Calculated properties

ωB97X-D3(BJ) run on vapor-phase oxidative addition (OA) step W(CO)5 + SiH2Cl2 → W(SiH2Cl)Cl(CO)5 finished: net charge on the W atom in reactant 1 by Hirshfeld partitioning = 0.13 e, length of the silicon–chlorine bond that reacts in the second reactant = 2.04 Å, Mayer bond order of the reacting Si-Cl bond in the second reactant = 1.18, Si Hirshfeld charge (reactant 2) = 0.35 e
ωB97X-D3(BJ) run on the gas-phase addition WO2Cl2 + H2O → WO(OH)2Cl2 finished: net charge on the W atom in reactant 1 by Hirshfeld partitioning = 0.78 e, length of the hydrogen–oxygen bond that reacts in the second reactant = 0.96 Å, Mayer bond order of the reacting H-O bond in the second reactant = 1.00